Calculated properties

Formula; System; Method; Cr-Cl distance (bond that the reaction breaks) [Å]; Cr-Cl Mayer bond order (bond that the reaction breaks); H-N distance (bond that the reaction breaks) [Å]; H-N Mayer bond order (bond that the reaction breaks); Cr-N distance (bond that the reaction forms) [Å]; Cr-N Mayer bond order (bond that the reaction forms)
CrO2Cl2·HN(CH3)2 reactant complex preceding gas-phase protolysis to CrO2(N(CH3)2)Cl + HCl; multiplicity: singlet; ωB97X-D3(BJ); 2.25; 0.91; 1.02; 0.93; 2.15; 0.57